Simulation summary

Q: What does LAK ΔSCF on r2SCAN geometries give for an O atom (neighbours Zn at 2.09 Å (which has 3 O), In at 2.10 Å (6 O), In at 2.25 Å (5 O), In at 2.33 Å (6 O); 2.57 Å from the defect) at an O vacancy (charge 0; the missing O was bonded to 1 In, 1 Ga and 2 Zn; nearest metals Zn at 1.5 Å, Ga at 2.0 Å, Zn at 2.3 Å, In at 2.9 Å and Ga at 3.3 Å) in amorphous-phase InGaZnO4 (remark: not checked against measurements; a learned potential made the glass)?
A: The core-level O 1s binding-energy shift (relative to its element's mean in the defect-free film) is -0.06 eV.